Simulation summary

We ran DD-RSH-CAM on Ti at an interstitial site in monoclinic zirconium dioxide (remark: a lower state may be missing; less sure for a partly filled d or f shell; this method missed its lab check) and found that its (4+/3+) CTL above the VBM is 3.15 eV, its (4+/3+) CTL below the CBM is 3.14 eV, its (3+/2+) CTL above the VBM is 4.01 eV, its (3+/2+) CTL below the CBM is 2.27 eV, its (2+/+) CTL above the VBM is 4.85 eV and its (2+/+) CTL below the CBM is 1.44 eV.

When a Re-on-In substitution in ZnInGaO4 (indium gallium zinc oxide) (R3m, rhombohedral) is calculated with HSE06 (remark: spin-orbit coupling matters here, and is left out; less sure for a partly filled d or f shell; the host's gap may be too narrow), the (4+/3+) CTL above the VBM is 0.43 eV, the (4+/3+) CTL below the CBM is 2.61 eV, the (3+/2+) CTL above the VBM is 0.97 eV, the (3+/2+) CTL below the CBM is 2.07 eV, the (2+/+) CTL above the VBM is 1.49 eV and the (2+/+) CTL below the CBM is 1.55 eV.

When a Ga vacancy in CuAu-I ordered In0.5Ga0.5As (net spin 0 μB at charge -1 and 1 μB at charge -2) is calculated with r²SCAN (remark: the spin is unsure; may be a broken-symmetry spin state; depends on the cell's size; this method missed its lab check), the (-/2-) CTL above the VBM is 0.24 eV and the (-/2-) CTL below the CBM is 0.06 eV.

When Fe on Ti's site in tetragonal BaTiO3 (P4mm) is calculated with HSE06 (remark: the perfect host is probably unstable at 0 K; less sure for a partly filled d or f shell; the host's gap is unsure; this method missed its lab check), the (2+/+) CTL above the VBM is 0.41 eV, the (2+/+) CTL below the CBM is 2.96 eV, the (+/-) CTL above the VBM is 0.59 eV, the (+/-) CTL below the CBM is 2.77 eV, the (-/2-) CTL above the VBM is 2.51 eV and the (-/2-) CTL below the CBM is 0.86 eV.